DFT results

Crystal  Symmetry  System  Functional  Result
CdI2 (cadmium iodide)  -  two-dimensional crystal, under an in-plane biaxial strain of +2.25%  DFT (PBEsol)  calculated lowest direct band-gap energy E_dir 2.676 eV
chalcopyrite MgSiP2  I-42d  +1.6% uniaxial strain along [001]  DFT (PBEsol)  electron effective mass 0.34 m₀
CsAu (cesium auride)  Pm-3m  -0.75% uniaxial deformation along [111]  PET-OMAD-S (machine-learned potential)  strain energy Es 0.177 meV/atom; axial stress under uniaxial loading (tensile positive) -0.205 GPa
Sc3GaN4  Pm-3m  -  PET-OMAD-S (machine-learned potential)  G_Hill 152.1 GPa; aggregate Young's modulus Y (VRH) 362.1 GPa; elastic stiffness constant C11 383.2 GPa; elastic stiffness constant C12 100.8 GPa; elastic stiffness constant C44 159.8 GPa; Poisson's ratio (Voigt–Reuss–Hill average) 0.190